Q: What does r2SCAN+rVV10 give for a free-standing (101) film of 8 cation layers cut from polar orthorhombic (Pca21) Hf0.5Zr0.5O2 (polar axis c, Hf and Zr in alternate planes, 1×2 cell, with 3 × (F⁻ added on the positive face and O replaced by F on the negative face) per 74 Å² cell) (remark: not checked against measurements)?
A: The energy of the uncleaved crystal above the bulk monoclinic phase (space group P21/c) is 38.7 meV per cation, the vacuum level difference between the polar faces (positive minus negative) is 0.31 eV and the change in ionization potential relative to the bare film (from the bulk VBM, averaged over both surfaces) is 0.78 eV.

Task: estimate the LDA on r2SCAN+rVV10 geometries result for an antipolar Pbca ZrO2 (001) slab in vacuum (2 cation layers) (indices based on a 10.1 × 5.3 × 5.1 Å unit cell, bare surfaces) (remark: not checked against measurements).
Answer: energy of the uncleaved crystal above the bulk monoclinic phase (space group P21/c) 26.4 meV per cation

Q: What does one-shot HSE06 on r2SCAN+rVV10 orbitals and geometries give for an isolated slab with 5 metal-atom layers built from bulk non-polar Pbcn HfO2 in the (011) orientation (indices based on a 4.9 × 5.7 × 5.2 Å unit cell, bare surfaces) (remark: not checked against measurements)?
A: The energy of the uncleaved crystal above the bulk monoclinic phase (space group P21/c) is 65.4 meV per cation.